{"formula": "Pbam Ru5Si3(010) on P2/c YTaO4(001)", "xc": "r2SCAN+rVV10 with HSE06 band edges", "remark": "this method failed a lab check: a barrier's change between two metals on one substrate", "electron barrier [eV]": 1.52, "hole barrier [eV]": 4.12}